Calculated properties

MgO(100) with each replaced O exchanged for 2 F, 5.7 per nm², starting from the bare surface, recoil ejection of F from the surface, 10.26 eV F recoil perpendicular to and away from the surface, outermost site, 3 F–Mg surface bonds, cell area 1.41 nm², 0 K, one run / r2SCAN molecular dynamics (remark: the fragment may still share charge with the slab where its flight was stopped) / atomic-sphere magnetic moment of the F at t = 5.31 fs 0.00 μB / atomic-sphere magnetic moment of the F at t = 10.78 fs 0.00 μB / atomic-sphere magnetic moment of the F at t = 15.6 fs 0.00 μB / atomic-sphere magnetic moment of the F at t = 21.82 fs 0.00 μB / atomic-sphere magnetic moment of the F at t = 28.63 fs 0.00 μB / atomic-sphere magnetic moment of the F at t = 34.81 fs 0.00 μB
fluorinated α-Al2O3(0001), with 5.1 terminal F and 5.1 bridging F per nm², recoil ejection of F from the surface, kick along the outward normal to the F atom, which has 3 F-Al bonds to the surface and lies 2.33 Å below the highest atom, 1.37 nm² cell at 0 K, one trajectory after a recoil of 14.99 eV / r2SCAN molecular dynamics / atomic-sphere magnetic moment of the F at t = 4.41 fs 0.00 μB / atomic-sphere magnetic moment of the F at t = 9.07 fs 0.00 μB / atomic-sphere magnetic moment of the F at t = 13.39 fs 0.00 μB / atomic-sphere magnetic moment of the F at t = 19.45 fs 0.00 μB / atomic-sphere magnetic moment of the F at t = 26.44 fs 0.00 μB / atomic-sphere magnetic moment of the F at t = 35.99 fs 0.36 μB